{"formula": "F/AlN(0001) at θ = 0.75 F per surface Al", "case": "surface Al atom (bonded to 3 N, and to Cl of the adsorbate; 1.7 Å below the adsorbate-free surface's top heavy atom) beside reacted SiH2Cl2 (split into ClH2Si (on Al and F) and Cl (on Al)), 1.00 nm⁻² coverage", "xc": "r²SCAN ΔSCF on r²SCAN+rVV10 geometries", "remark": "its lab check passed, but had no case like this; the slab has an unscreened polarization field; the slab's own field lowers the top's lines by roughly 0.55 eV against the substrate's; other products may be lower", "Al 2p3/2 CLS relative to the substrate component [eV]": -0.19, "initial-state contribution to the substrate-referenced aluminum 2p3/2 binding-energy shift [eV]": -0.33}
{"formula": "non-crystalline Ga-Zn oxide of metal composition Ga:Zn = 1:1", "case": "Ga atom (bonded to 4 O; 2.20 Å from the defect) at an O vacancy (charge +2; the missing O was bonded to 2 Ga and 1 Zn; nearest metals Ga at 2.0 Å, Ga at 2.1 Å, Zn at 2.1 Å, Ga at 2.2 Å and Ga at 3.2 Å)", "xc": "r2SCAN", "remark": "not checked against measurements; a learned potential made the glass; includes a lasting rearrangement of the glass; without the cell's charged background, about 0.2 eV higher per unit of positive charge; with the core hole its sign may differ", "initial-state ΔBE(Ga 1s) vs. the Ga mean in the defect-free film [eV]": -0.12, "initial-state Ga 1s core-level binding energy shift relative to the same atom in the defect-free structure [eV]": -0.35}